Computed values

Q: What does r2SCAN meta-GGA give for GaInMg3O6 (#160)?
A: The second-order elastic constant C11 is 232 GPa, the second-order elastic constant C12 is 124 GPa, the second-order elastic constant C13 is 100 GPa, the second-order elastic constant C33 is 237 GPa, the second-order elastic constant C44 is 58.5 GPa and the second-order elastic constant C14 is -5.9 GPa.

Q: What does r2SCAN+rVV10 give for CuKS (#62)?
A: The K 3p PDOS per atom integrated over occupied states is 6.0, the K 3p-band center vs. VBM (occupied states) is -13.85 eV, the Cu 3d PDOS per atom integrated over occupied states is 9.7, the Cu 3d-band center vs. VBM (occupied states) is -1.87 eV, the S 3p PDOS per atom integrated over occupied states is 5.1 and the S 3p-band center vs. VBM (occupied states) is -2.75 eV.

Q: What does r2SCAN meta-GGA give for Ni2Pt6Sn (#12)?
A: The Ni 3d PDOS per atom integrated over occupied states is 8.7, the occupied Ni 3d band centre relative to E_F is -2.05 eV, the Pt 5d PDOS per atom integrated over occupied states is 9.0, the occupied Pt 5d band centre relative to E_F is -3.59 eV, the Sn 5s PDOS per atom integrated over occupied states is 1.3 and the occupied Sn 5s band centre relative to E_F is -9.01 eV.

Task: estimate the r2SCAN+U result for Ca3Fe2O14Si4 (#15).
Answer: mean Bader charge on calcium atoms 1.65 e, mean Bader charge on iron atoms 1.94 e, mean Bader charge on silicon atoms 3.31 e and mean Bader charge on oxygen atoms -1.58 e

Q: What does r2SCAN meta-GGA give for La2Sn4Y3 (#14)?
A: The total DOS at the Fermi energy calculated with SOC is 0.52 per eV per atom.

Task: estimate the r2SCAN meta-GGA result for HfO2 (#60).
Answer: enthalpy of formation -3.76 eV atom⁻¹
As measured, HfO2 (phase not stated) has a formation enthalpy of -1113 kJ/mol (298 K).

Q: What does r2SCAN shifted to the HSE06 gap give for AgF6InK (#5)?
A: The refractive index in the long-wavelength limit is 1.48, the optical permittivity ε_opt is 2.19, the real refractive index (589 nm) is 1.50, the long-wavelength Δn is 0.124, the Δn(589 nm) is 0.146 and the Abbe coefficient is 23.

Task: estimate the r2SCAN meta-GGA result for AuCo2Ti2 (#127).
Answer: interband imaginary permittivity ε″ at 0.5 eV 87, interband imaginary permittivity ε″ at 0.75 eV 51, interband imaginary permittivity ε″ at 1 eV 41, interband imaginary permittivity ε″ at 1.25 eV 31, interband imaginary permittivity ε″ at 1.5 eV 28 and interband imaginary permittivity ε″ at 2 eV 25